Simulation summary

melt-quenched amorphous Si₀.₅₂Ta₀.₃₆Sr₀.₁₂O₂.₀₆ / HSE (remark: a learned potential made the glass) / calculated energy gap including band tails: 5.11 eV